Relaxed structures from a DFT study of Mo on W's site in free-standing monolayer WS2 (2H) under 2% biaxial tension

They can include metastable forms and reference structures, such as a clean host or a free molecule. Learned potentials proposed many of the starting structures, and made any amorphous part.

A slab (MoS72W35, charge +2, net moment 2 μB), relaxed in r2SCAN+rVV10:
108
Lattice="19.4003 0 0 -9.7001 16.8011 0 0 0 19" pbc="T T F"
S -0.003 1.871 7.961
S 3.23 1.867 7.96
S 6.468 1.864 7.957
S 9.698 1.866 7.957
S 12.937 1.869 7.959
S 16.174 1.861 7.962
S -1.615 4.672 7.959
S 1.618 4.666 7.958
S 4.846 4.665 7.957
S 8.085 4.67 7.957
S 11.32 4.664 7.957
S 14.548 4.664 7.958
S -3.231 7.465 7.957
S -0.003 7.467 7.956
S 3.234 7.47 7.957
S 6.47 7.465 7.957
S 9.697 7.467 7.957
S 12.934 7.47 7.958
S -4.853 10.266 7.957
S -1.615 10.27 7.956
S 1.62 10.265 7.957
S 4.847 10.267 7.958
S 8.085 10.273 7.959
S 11.318 10.266 7.959
S -6.464 13.069 7.958
S -3.23 13.064 7.956
S -0.002 13.066 7.957
S 3.234 13.07 7.958
S 6.467 13.065 7.961
S 9.697 13.072 7.962
S -8.077 15.861 7.961
S -4.852 15.865 7.957
S -1.615 15.87 7.956
S 1.619 15.865 7.958
S 4.845 15.865 7.961
S 8.079 15.867 7.964
Mo 0.004 -0.001 9.503
W 9.702 -0.001 9.498
W 12.931 0.002 9.501
W -1.612 2.805 9.501
W 1.61 2.8 9.501
W 4.851 2.798 9.498
W 8.082 2.803 9.498
W 11.316 2.798 9.499
W 14.555 2.799 9.501
W 0.003 5.602 9.499
W 3.232 5.603 9.499
W 6.464 5.597 9.498
W 9.704 5.599 9.498
W 12.933 5.602 9.499
W 16.165 5.599 9.499
W -4.847 8.4 9.498
W -1.618 8.404 9.498
W 1.614 8.398 9.498
W 4.853 8.4 9.499
W 8.083 8.404 9.499
W 11.314 8.398 9.499
W -6.468 11.203 9.499
W -3.235 11.198 9.498
W 0.003 11.2 9.498
W 3.232 11.203 9.5
W 6.464 11.197 9.501
W 9.703 11.202 9.501
W -8.08 14.001 9.502
W -4.844 13.998 9.499
W -1.617 14.003 9.498
W 1.614 13.998 9.499
W 4.85 13.999 9.502
W 8.078 14.007 9.504
W -6.468 16.798 9.5
W -3.235 16.799 9.498
W 6.465 16.792 9.503
S -0.002 1.872 11.042
S 3.231 1.867 11.039
S 6.468 1.864 11.039
S 9.697 1.866 11.039
S 12.935 1.87 11.041
S 16.173 1.862 11.042
S -1.615 4.673 11.041
S 1.619 4.668 11.041
S 4.846 4.665 11.04
S 8.084 4.67 11.039
S 11.319 4.664 11.04
S 14.548 4.665 11.041
S -3.231 7.466 11.04
S -0.003 7.468 11.041
S 3.234 7.47 11.04
S 6.469 7.464 11.04
S 9.697 7.466 11.04
S 12.935 7.47 11.04
S -4.852 10.266 11.04
S -1.615 10.27 11.039
S 1.618 10.264 11.04
S 4.846 10.265 11.041
S 8.085 10.271 11.042
S 11.319 10.265 11.041
S -6.461 13.069 11.042
S -3.229 13.064 11.04
S -0.004 13.066 11.04
S 3.232 13.069 11.042
S 6.466 13.063 11.044
S 9.698 13.071 11.043
S -8.074 15.861 11.042
S -4.85 15.864 11.04
S -1.616 15.87 11.039
S 1.617 15.865 11.041
S 4.843 15.865 11.044
S 8.079 15.868 11.044

A slab (MoS72W35, charge +1, net moment 1 μB), relaxed in r2SCAN+rVV10:
108
Lattice="19.4003 0 0 -9.7001 16.8011 0 0 0 19" pbc="T T F"
S 0 1.873 7.961
S 3.23 1.864 7.962
S 6.466 1.866 7.96
S 9.701 1.867 7.96
S 12.935 1.866 7.961
S 16.171 1.864 7.962
S -1.617 4.67 7.96
S 1.616 4.67 7.96
S 4.849 4.666 7.96
S 8.083 4.667 7.96
S 11.317 4.666 7.96
S 14.551 4.665 7.961
S -3.234 7.467 7.96
S 0 7.468 7.96
S 3.234 7.467 7.96
S 6.467 7.467 7.96
S 9.7 7.467 7.96
S 12.933 7.467 7.96
S -4.85 10.266 7.96
S -1.616 10.267 7.96
S 1.617 10.267 7.96
S 4.85 10.267 7.96
S 8.084 10.268 7.961
S 11.316 10.268 7.961
S -6.464 13.065 7.96
S -3.232 13.066 7.959
S 0.001 13.067 7.96
S 3.233 13.067 7.96
S 6.464 13.066 7.961
S 9.701 13.072 7.962
S -8.078 15.863 7.961
S -4.847 15.865 7.959
S -1.616 15.867 7.96
S 1.617 15.867 7.96
S 4.848 15.866 7.961
S 8.078 15.865 7.962
Mo 0.001 0 9.5
W 6.468 -0.001 9.5
W 9.701 0 9.5
W 12.933 0 9.5
W -1.611 2.802 9.5
W 1.612 2.803 9.5
W 4.849 2.799 9.5
W 8.083 2.8 9.5
W 11.318 2.8 9.5
W 14.553 2.799 9.5
W -3.234 5.601 9.5
W 0 5.603 9.5
W 3.234 5.601 9.5
W 6.466 5.6 9.5
W 9.7 5.6 9.5
W 12.934 5.599 9.5
W -4.85 8.4 9.5
W -1.617 8.4 9.5
W 1.616 8.401 9.5
W 4.85 8.4 9.5
W 8.084 8.401 9.5
W 11.316 8.4 9.5
W -6.466 11.199 9.5
W -3.233 11.2 9.499
W 0 11.2 9.5
W 3.233 11.2 9.5
W 6.466 11.2 9.5
W 9.7 11.202 9.501
W -8.077 14.004 9.5
W -4.847 13.999 9.5
W -1.616 14 9.5
W 1.617 14 9.5
W 4.848 14 9.501
W 8.079 14.004 9.501
W -6.467 16.794 9.5
W 6.467 16.795 9.501
S 0 1.873 11.039
S 3.23 1.864 11.038
S 6.466 1.866 11.039
S 9.7 1.867 11.04
S 12.935 1.866 11.04
S 16.171 1.864 11.039
S -1.616 4.67 11.04
S 1.616 4.669 11.04
S 4.849 4.666 11.04
S 8.083 4.666 11.04
S 11.317 4.666 11.04
S 14.551 4.666 11.04
S -3.233 7.467 11.04
S 0 7.468 11.04
S 3.233 7.467 11.04
S 6.467 7.467 11.04
S 9.7 7.467 11.04
S 12.933 7.467 11.04
S -4.849 10.266 11.04
S -1.616 10.267 11.04
S 1.617 10.267 11.04
S 4.85 10.267 11.04
S 8.084 10.268 11.04
S 11.317 10.268 11.04
S -6.463 13.066 11.04
S -3.231 13.066 11.04
S 0.001 13.067 11.04
S 3.232 13.066 11.041
S 6.464 13.066 11.04
S 9.701 13.072 11.039
S -8.077 15.864 11.039
S -4.847 15.865 11.04
S -1.616 15.867 11.04
S 1.616 15.867 11.04
S 4.848 15.866 11.041
S 8.079 15.865 11.04

A slab (MoS72W35), relaxed in r2SCAN+rVV10:
108
Lattice="19.4003 0 0 -9.7001 16.8011 0 0 0 19" pbc="T T F"
S 0 1.873 7.959
S 3.229 1.864 7.959
S 6.466 1.866 7.958
S 9.701 1.867 7.958
S 12.935 1.866 7.959
S 16.171 1.864 7.961
S -1.617 4.67 7.959
S 1.616 4.669 7.958
S 4.85 4.666 7.957
S 8.084 4.666 7.958
S 11.317 4.666 7.958
S 14.551 4.665 7.959
S -3.233 7.467 7.958
S 0 7.468 7.957
S 3.234 7.467 7.958
S 6.467 7.467 7.958
S 9.7 7.467 7.958
S 12.933 7.467 7.958
S -4.849 10.266 7.957
S -1.616 10.267 7.957
S 1.617 10.267 7.958
S 4.85 10.267 7.958
S 8.084 10.268 7.958
S 11.316 10.268 7.958
S -6.464 13.065 7.958
S -3.231 13.066 7.957
S 0.001 13.067 7.958
S 3.233 13.067 7.958
S 6.464 13.066 7.959
S 9.7 13.072 7.96
S -8.078 15.863 7.959
S -4.847 15.865 7.957
S -1.615 15.867 7.957
S 1.617 15.867 7.958
S 4.848 15.866 7.96
S 8.077 15.865 7.96
Mo 0 0 9.501
W 6.469 -0.001 9.499
W 9.701 0 9.5
W 12.933 0 9.501
W -1.611 2.803 9.5
W 1.612 2.802 9.5
W 4.849 2.799 9.499
W 8.083 2.8 9.499
W 11.318 2.8 9.5
W 14.553 2.799 9.501
W -3.234 5.601 9.5
W 0 5.603 9.5
W 3.234 5.601 9.499
W 6.466 5.599 9.499
W 9.7 5.6 9.499
W 12.934 5.6 9.5
W -4.85 8.4 9.499
W -1.616 8.401 9.499
W 1.617 8.401 9.5
W 4.85 8.4 9.5
W 8.084 8.401 9.5
W 11.316 8.4 9.5
W -6.466 11.199 9.5
W -3.233 11.2 9.499
W 0 11.2 9.499
W 3.233 11.2 9.5
W 6.466 11.199 9.5
W 9.7 11.203 9.5
W -8.078 14.003 9.5
W -4.847 13.999 9.499
W -1.616 14 9.499
W 1.617 14 9.5
W 4.848 14 9.501
W 8.079 14.004 9.501
W -6.466 16.794 9.499
W 6.467 16.795 9.501
S 0.001 1.873 11.041
S 3.23 1.864 11.039
S 6.466 1.866 11.041
S 9.7 1.867 11.041
S 12.935 1.867 11.042
S 16.172 1.865 11.041
S -1.616 4.67 11.042
S 1.617 4.669 11.041
S 4.85 4.665 11.041
S 8.083 4.666 11.041
S 11.317 4.667 11.041
S 14.551 4.666 11.042
S -3.233 7.468 11.041
S 0 7.469 11.042
S 3.234 7.467 11.041
S 6.467 7.466 11.041
S 9.7 7.467 11.041
S 12.933 7.467 11.041
S -4.849 10.266 11.041
S -1.616 10.267 11.041
S 1.617 10.267 11.042
S 4.85 10.266 11.042
S 8.084 10.268 11.042
S 11.317 10.268 11.041
S -6.463 13.065 11.041
S -3.231 13.066 11.041
S 0 13.067 11.042
S 3.232 13.066 11.043
S 6.464 13.066 11.042
S 9.701 13.072 11.041
S -8.077 15.864 11.041
S -4.847 15.865 11.041
S -1.616 15.867 11.041
S 1.616 15.867 11.042
S 4.847 15.866 11.043
S 8.079 15.864 11.042

A slab (MoS72W35), relaxed in HSE06:
108
Lattice="19.3326 0 0 -9.6663 16.7425 0 0 0 19" pbc="T T F"
S 0 1.863 7.966
S 3.218 1.857 7.966
S 6.443 1.86 7.964
S 9.666 1.861 7.963
S 12.89 1.86 7.963
S 16.116 1.858 7.965
S 4.832 4.649 7.964
S 14.5 4.65 7.963
S -1.611 4.653 7.964
S 1.61 4.652 7.965
S 8.055 4.65 7.964
S 11.277 4.651 7.963
S -3.222 7.441 7.963
S 0 7.442 7.963
S 3.222 7.441 7.964
S 6.444 7.441 7.964
S 9.666 7.441 7.964
S 12.888 7.441 7.964
S -4.833 10.231 7.963
S -1.611 10.231 7.963
S 1.611 10.231 7.963
S 4.833 10.231 7.963
S 8.056 10.233 7.964
S 11.276 10.232 7.964
S -6.442 13.021 7.964
S -3.221 13.021 7.963
S 0 13.022 7.963
S 3.221 13.021 7.962
S 6.443 13.022 7.963
S 9.667 13.027 7.965
S -8.052 15.81 7.966
S -4.831 15.811 7.964
S -1.611 15.812 7.963
S 1.611 15.812 7.963
S 4.832 15.811 7.963
S 8.054 15.812 7.966
Mo 0.001 0 9.501
W 6.445 0 9.501
W 9.667 0 9.5
W 12.888 0 9.5
W -1.605 2.792 9.501
W 1.605 2.791 9.501
W 4.831 2.789 9.501
W 8.055 2.79 9.501
W 11.278 2.79 9.5
W 14.502 2.789 9.5
W -3.223 5.581 9.5
W 0 5.583 9.501
W 3.222 5.581 9.501
W 6.443 5.58 9.501
W 9.666 5.581 9.5
W 12.889 5.58 9.5
W -4.833 8.371 9.5
W -1.611 8.371 9.5
W 1.611 8.371 9.5
W 4.833 8.371 9.5
W 8.055 8.372 9.501
W 11.277 8.372 9.5
W -6.444 11.16 9.501
W -3.222 11.161 9.5
W 0 11.161 9.5
W 3.222 11.162 9.5
W 6.444 11.161 9.5
W 9.666 11.165 9.5
W -8.051 13.956 9.501
W -4.831 13.95 9.501
W -1.61 13.952 9.5
W 1.611 13.952 9.499
W 4.831 13.951 9.5
W 8.052 13.957 9.5
W -6.445 16.736 9.501
W 6.446 16.736 9.5
S 0 1.862 11.035
S 3.218 1.857 11.037
S 6.443 1.86 11.038
S 9.667 1.86 11.037
S 12.89 1.86 11.037
S 16.115 1.857 11.035
S 4.832 4.649 11.038
S 14.5 4.649 11.037
S -1.611 4.653 11.037
S 1.61 4.653 11.038
S 8.055 4.65 11.037
S 11.277 4.65 11.037
S -3.222 7.441 11.037
S 0 7.443 11.038
S 3.222 7.442 11.038
S 6.444 7.441 11.037
S 9.666 7.441 11.037
S 12.888 7.441 11.037
S -4.833 10.231 11.037
S -1.611 10.231 11.037
S 1.611 10.232 11.037
S 4.833 10.231 11.037
S 8.055 10.233 11.037
S 11.276 10.232 11.037
S -6.442 13.021 11.037
S -3.22 13.021 11.038
S 0.001 13.022 11.037
S 3.221 13.021 11.037
S 6.442 13.022 11.036
S 9.666 13.027 11.036
S -8.053 15.811 11.036
S -4.831 15.81 11.038
S -1.61 15.812 11.037
S 1.611 15.812 11.037
S 4.832 15.811 11.036
S 8.054 15.811 11.034

A slab (MoS72W35, charge -1, net moment 1 μB), relaxed in r2SCAN+rVV10:
108
Lattice="19.4003 0 0 -9.7001 16.8011 0 0 0 19" pbc="T T F"
S 0.001 1.875 7.964
S 3.231 1.864 7.962
S 6.467 1.866 7.962
S 9.7 1.867 7.961
S 12.934 1.866 7.961
S 16.171 1.865 7.962
S -1.617 4.67 7.962
S 1.617 4.67 7.962
S 4.85 4.667 7.962
S 8.083 4.666 7.961
S 11.318 4.666 7.961
S 14.551 4.667 7.961
S -3.233 7.468 7.961
S 0 7.469 7.961
S 3.233 7.467 7.961
S 6.468 7.466 7.961
S 9.7 7.467 7.961
S 12.933 7.466 7.961
S -4.849 10.267 7.96
S -1.616 10.267 7.96
S 1.617 10.267 7.96
S 4.85 10.267 7.961
S 8.083 10.267 7.961
S 11.317 10.267 7.961
S -6.463 13.064 7.961
S -3.231 13.065 7.96
S 0 13.067 7.96
S 3.232 13.066 7.96
S 6.464 13.065 7.961
S 9.701 13.071 7.962
S -8.075 15.862 7.963
S -4.846 15.866 7.961
S -1.616 15.866 7.96
S 1.617 15.867 7.96
S 4.847 15.866 7.961
S 8.077 15.864 7.964
Mo 0.001 -0.001 9.5
W 6.469 -0.001 9.5
W 9.701 0 9.5
W 12.932 -0.001 9.499
W -1.614 2.803 9.5
W 1.616 2.803 9.501
W 4.848 2.799 9.501
W 8.084 2.8 9.5
W 11.317 2.8 9.5
W 14.553 2.799 9.5
W -3.234 5.602 9.5
W 0 5.604 9.501
W 3.234 5.602 9.501
W 6.467 5.6 9.501
W 9.7 5.6 9.5
W 12.934 5.6 9.5
W -4.85 8.4 9.5
W -1.616 8.401 9.5
W 1.617 8.401 9.5
W 4.85 8.4 9.5
W 8.084 8.4 9.5
W 11.317 8.4 9.5
W -6.465 11.198 9.5
W -3.232 11.199 9.5
W 0.001 11.2 9.5
W 3.233 11.2 9.5
W 6.465 11.199 9.5
W 9.7 11.203 9.5
W -8.079 14 9.5
W -4.846 13.998 9.5
W -1.615 14 9.5
W 1.616 14 9.499
W 4.847 13.999 9.499
W 8.08 14 9.5
W -6.464 16.797 9.5
W 6.465 16.798 9.5
S 0.001 1.874 11.037
S 3.231 1.864 11.039
S 6.467 1.866 11.039
S 9.701 1.867 11.039
S 12.934 1.866 11.038
S 16.171 1.865 11.038
S -1.617 4.67 11.039
S 1.617 4.67 11.04
S 4.85 4.666 11.04
S 8.083 4.666 11.039
S 11.318 4.666 11.039
S 14.551 4.667 11.039
S -3.233 7.468 11.039
S 0 7.47 11.04
S 3.233 7.468 11.04
S 6.468 7.466 11.039
S 9.7 7.467 11.039
S 12.933 7.466 11.039
S -4.849 10.267 11.039
S -1.616 10.267 11.039
S 1.617 10.267 11.039
S 4.849 10.267 11.039
S 8.083 10.267 11.039
S 11.317 10.267 11.038
S -6.463 13.065 11.038
S -3.23 13.065 11.039
S 0.001 13.067 11.039
S 3.231 13.066 11.039
S 6.464 13.065 11.038
S 9.701 13.071 11.039
S -8.075 15.863 11.037
S -4.846 15.865 11.039
S -1.615 15.866 11.039
S 1.617 15.867 11.039
S 4.847 15.866 11.038
S 8.077 15.863 11.036

A slab (MoS72W35, charge -2, net moment 2 μB), relaxed in r2SCAN+rVV10:
108
Lattice="19.4003 0 0 -9.7001 16.8011 0 0 0 19" pbc="T T F"
S -0.001 1.873 7.966
S 3.23 1.864 7.962
S 6.466 1.866 7.962
S 9.7 1.866 7.963
S 12.934 1.866 7.965
S 16.169 1.864 7.965
S -1.618 4.67 7.964
S 1.616 4.67 7.962
S 4.849 4.666 7.962
S 8.083 4.666 7.962
S 11.317 4.666 7.963
S 14.55 4.665 7.964
S -3.234 7.467 7.963
S 0 7.469 7.962
S 3.233 7.468 7.962
S 6.466 7.467 7.962
S 9.7 7.466 7.963
S 12.933 7.466 7.963
S -4.849 10.266 7.963
S -1.616 10.267 7.962
S 1.616 10.267 7.963
S 4.849 10.266 7.963
S 8.083 10.268 7.964
S 11.316 10.267 7.964
S -6.464 13.064 7.963
S -3.231 13.065 7.962
S 0 13.066 7.963
S 3.231 13.066 7.964
S 6.463 13.066 7.965
S 9.7 13.07 7.964
S -8.078 15.862 7.965
S -4.846 15.864 7.962
S -1.615 15.866 7.963
S 1.616 15.867 7.964
S 4.846 15.865 7.965
S 8.075 15.864 7.967
Mo 0 -0.001 9.499
W 6.469 -0.002 9.498
W 9.7 0 9.5
W 12.931 -0.001 9.501
W -1.615 2.803 9.5
W 1.615 2.803 9.498
W 4.848 2.798 9.498
W 8.083 2.8 9.499
W 11.316 2.8 9.5
W 14.552 2.798 9.501
W -3.234 5.602 9.5
W 0 5.604 9.499
W 3.233 5.601 9.498
W 6.466 5.599 9.498
W 9.7 5.6 9.499
W 12.933 5.6 9.5
W -4.851 8.399 9.499
W -1.617 8.401 9.499
W 1.616 8.401 9.499
W 4.85 8.4 9.499
W 8.083 8.4 9.499
W 11.316 8.4 9.499
W -6.466 11.198 9.499
W -3.233 11.199 9.499
W 0 11.2 9.499
W 3.232 11.2 9.5
W 6.465 11.199 9.5
W 9.699 11.203 9.5
W -8.079 13.999 9.499
W -4.847 13.997 9.499
W -1.616 13.999 9.499
W 1.616 14 9.5
W 4.846 13.998 9.501
W 8.079 14 9.501
W -6.464 16.796 9.498
W 6.463 16.797 9.502
S 0 1.873 11.033
S 3.231 1.864 11.033
S 6.465 1.866 11.034
S 9.699 1.867 11.036
S 12.933 1.866 11.037
S 16.17 1.865 11.037
S -1.617 4.67 11.036
S 1.616 4.67 11.035
S 4.849 4.665 11.034
S 8.083 4.666 11.035
S 11.316 4.667 11.036
S 14.55 4.666 11.036
S -3.234 7.468 11.036
S 0 7.468 11.036
S 3.233 7.467 11.035
S 6.466 7.466 11.035
S 9.699 7.466 11.036
S 12.933 7.467 11.036
S -4.849 10.266 11.036
S -1.617 10.267 11.036
S 1.616 10.266 11.036
S 4.849 10.265 11.036
S 8.083 10.267 11.035
S 11.316 10.267 11.035
S -6.463 13.065 11.035
S -3.232 13.065 11.036
S 0 13.066 11.036
S 3.231 13.065 11.038
S 6.463 13.065 11.037
S 9.701 13.07 11.036
S -8.076 15.863 11.032
S -4.847 15.865 11.034
S -1.616 15.866 11.036
S 1.615 15.867 11.037
S 4.846 15.865 11.038
S 8.078 15.863 11.035

A slab (MoS72W35), relaxed in rev-vdW-DF2:
108
Lattice="19.4202 0 0 -9.7101 16.8184 0 0 0 19" pbc="T T F"
S 0 1.875 7.947
S 3.233 1.866 7.948
S 6.473 1.869 7.946
S 9.711 1.869 7.946
S 12.948 1.869 7.947
S 16.187 1.866 7.949
S -1.618 4.675 7.947
S 1.618 4.675 7.946
S 4.854 4.671 7.945
S 8.092 4.672 7.946
S 11.329 4.672 7.946
S 14.566 4.671 7.947
S -3.237 7.475 7.946
S 0 7.476 7.945
S 3.237 7.475 7.946
S 6.473 7.475 7.946
S 9.71 7.475 7.946
S 12.946 7.475 7.946
S -4.855 10.277 7.945
S -1.618 10.278 7.945
S 1.619 10.278 7.946
S 4.855 10.278 7.946
S 8.092 10.279 7.946
S 11.328 10.279 7.946
S -6.471 13.079 7.946
S -3.235 13.08 7.945
S 0.001 13.081 7.946
S 3.236 13.081 7.946
S 6.471 13.08 7.947
S 9.71 13.086 7.948
S -8.087 15.88 7.947
S -4.852 15.882 7.945
S -1.617 15.884 7.945
S 1.618 15.884 7.946
S 4.853 15.883 7.948
S 8.086 15.881 7.949
Mo 0 0 9.501
W 6.475 0 9.499
W 9.71 0 9.5
W 12.946 0 9.501
W -1.612 2.806 9.5
W 1.613 2.806 9.5
W 4.853 2.802 9.499
W 8.091 2.803 9.499
W 11.329 2.803 9.5
W 14.567 2.802 9.501
W -3.238 5.607 9.5
W 0 5.609 9.5
W 3.237 5.607 9.499
W 6.473 5.606 9.499
W 9.71 5.606 9.499
W 12.947 5.606 9.5
W -4.855 8.409 9.499
W -1.618 8.41 9.499
W 1.618 8.41 9.5
W 4.855 8.409 9.499
W 8.092 8.41 9.5
W 11.328 8.409 9.499
W -6.473 11.211 9.499
W -3.236 11.212 9.499
W 0 11.212 9.499
W 3.236 11.212 9.5
W 6.473 11.211 9.5
W 9.71 11.215 9.5
W -8.087 14.018 9.5
W -4.852 14.014 9.499
W -1.617 14.015 9.499
W 1.618 14.015 9.5
W 4.852 14.014 9.501
W 8.087 14.019 9.501
W -6.473 16.812 9.499
W 6.473 16.813 9.501
S 0 1.875 11.053
S 3.233 1.866 11.051
S 6.473 1.869 11.052
S 9.71 1.869 11.053
S 12.948 1.869 11.054
S 16.188 1.867 11.053
S -1.618 4.676 11.053
S 1.618 4.675 11.053
S 4.854 4.671 11.053
S 8.091 4.672 11.053
S 11.328 4.672 11.053
S 14.565 4.671 11.054
S -3.237 7.476 11.053
S 0 7.477 11.054
S 3.237 7.475 11.053
S 6.473 7.474 11.053
S 9.71 7.475 11.053
S 12.946 7.475 11.053
S -4.854 10.277 11.053
S -1.618 10.278 11.053
S 1.618 10.278 11.053
S 4.855 10.277 11.054
S 8.092 10.279 11.053
S 11.328 10.278 11.053
S -6.47 13.079 11.053
S -3.235 13.08 11.053
S 0 13.081 11.053
S 3.235 13.08 11.055
S 6.471 13.079 11.054
S 9.711 13.086 11.053
S -8.086 15.881 11.053
S -4.852 15.882 11.053
S -1.618 15.884 11.053
S 1.617 15.884 11.054
S 4.852 15.883 11.055
S 8.087 15.881 11.054
